r²SCAN gives orthorhombic Al₅Ag₅SrBa in #38 a nearest-neighbour Ag–Al distance of 2.63 Å, a nearest-neighbour Sr–Ag distance of 3.37 Å and a nearest-neighbour Ba–Ag distance of 3.47 Å.
r²SCAN predicts that cubic Ga₅Y₃S₁₂ in #230 has a nearest-neighbour Ga–S distance of 2.27 Å and a nearest-neighbour Y–S distance of 2.86 Å.
r²SCAN predicts that Na2Li2ZrSe4 in C2/m has a nearest-neighbour Li–Se distance of 2.46 Å, a nearest-neighbour Zr–Se distance of 2.73 Å and a nearest-neighbour Na–Se distance of 2.97 Å.
r2SCAN+U predicts that MgNi2O4 in Pbcm has a nearest-neighbour Ni–O distance of 1.87 Å and a nearest-neighbour Mg–O distance of 2.02 Å.
r²SCAN gives monoclinic IrCa₂Sr₂O₆ in #5 a nearest-neighbour Ir–O distance of 2.00 Å, a nearest-neighbour Ca–O distance of 2.30 Å and a nearest-neighbour Sr–O distance of 2.51 Å.
r2SCAN+rVV10 gives rhombohedral PaTm₃Tl₃S₈ in #166 a nearest-neighbour Tm–S distance of 2.70 Å, a nearest-neighbour Pa–S distance of 2.73 Å and a nearest-neighbour Tl–S distance of 3.22 Å.
r2SCAN+rVV10 predicts that cubic TmLiCs₂Br₆ in #225 has a nearest-neighbour Li–Br distance of 2.71 Å, a nearest-neighbour Tm–Br distance of 2.73 Å and a nearest-neighbour Cs–Br distance of 3.85 Å.
r²SCAN gives orthorhombic HfSm₂S₅ in #62 a nearest-neighbour Hf–S distance of 2.53 Å and a nearest-neighbour Sm–S distance of 2.86 Å.